First-principles data

GaInAsSb (Pmm2), -2.25% strain applied along the [010] axis; PBEsol; V/N: 28.1 Å3/atom
Al₄B₄N₄As₃P (P6̄m2), (0001)-plane biaxial strain: +4.5%; r2SCAN+D3(BJ)-ATM; V/N: 16.9 Å3/atom
MoW2O9 (Cmmm); r2SCAN; V/N: 14.9 Å3/atom
SnPbS₂ (R3m); LDA; V/N: 30.3 Å3/atom